Computed values

wurtzite AlN in P63mc, S on N's site next to Ti on Al's site, charge 0, spin 1, about C3v symmetry, nucleus: N with 4 Al at 1.93 to 1.94 Å and 1 Ti at 2.42 Å, 2.42 Å from the atom with the most spin by r²SCAN on HSE06 geometries -> quadrupole coupling eQVzz/h of ¹⁴N 0.53 MHz, net spin on the atom (in its Voronoi cell) 0.042 electrons